DFT results

BaMgPd2Cd2 (P-3m1); DFT (r2SCAN) (remark: without LO-TO splitting); highest optical phonon frequency at Γ: 193 cm^-1
LaCu3 (R-3m); PET-OMat-S (machine-learned potential) (remark: without LO-TO splitting); highest optical phonon frequency at Γ: 208 cm^-1
AuGeAs2 (C2/m); DFT (PBEsol) (remark: without LO-TO splitting); highest optical phonon frequency at Γ: 226 cm^-1
In3Al4P4As3 (R3m); DFT (r2SCAN) (remark: without LO-TO splitting); highest optical phonon frequency at Γ: 454 cm^-1
ordered In0.8Al0.2P0.2As0.8 (Imm2), under 1.5 GPa; DFT (PBEsol) (remark: without LO-TO splitting); highest optical phonon frequency at Γ: 353 cm^-1
Mn2RhB2 (Cmmm), +4.5% shear deformation between [010] and [001]; DFT (r2SCAN) (remark: without LO-TO splitting); highest optical phonon frequency at Γ: 788 cm^-1
Ba2Ir (P6_3mc); HSE12 (remark: without LO-TO splitting); highest optical phonon frequency at Γ: 108 cm^-1
MgZnTe2 (P-4m2); DFT (PBEsol) (remark: without LO-TO splitting); highest optical phonon frequency at Γ: 298 cm^-1